Q: What does HISS give for LaPdIn4 (Cmcm)?
A: The theoretical band gap is 0.00 eV.

Experimentally, undoped SrSnO3 (Pnma) has a band gap of 4.0 eV (approximate value).
Task: estimate the HSEsol result for S substituting for O (5-fold site) in orthorhombic SrSnO3 (Pnma) (4.17% S).
Answer: theoretical widest gap near the Fermi level 3.149 eV and theoretical gap between filled and empty levels 3.149 eV